With r2SCAN on r2SCAN+rVV10 geometries, we obtain for an O atom (bonded to C; 5.4 Å above the adsorbate-free surface's top heavy atom) of intact adsorbed W(CO)6 on clean (1̄11)-oriented monoclinic HfO₂ surface (coverage 0.76 per nm²) a ground-state Bader charge of O of -1.14 e, a Bader charge on O in the core-hole state, including the charge of the hole of -0.68 e and a ΔN_Bader of the adsorbate (core-hole state minus ground state, overestimates charge transfer) of 0.16.